alpha-quartz SiO2 in P3221, interstitial Ir, net spin 1 μB at charge 0 and 0 μB at charge -1
functional: DD-r2SCAN
configuration coordinate displacement ΔQ for the 0/-1 transition: 6.34 amu^½ Å
maximum ionic displacement between the 0 and -1 charge states: 0.36 Å

baddeleyite-type HfO2, Ru_i center, total magnetic moment 2 μB for q = +2 and 1 μB for q = +1
functional: HSE06
remark: the spin is unsure
configuration coordinate displacement ΔQ for the +2/+1 transition: 1.77 amu^½ Å
maximum ionic displacement between the +2 and +1 charge states: 0.08 Å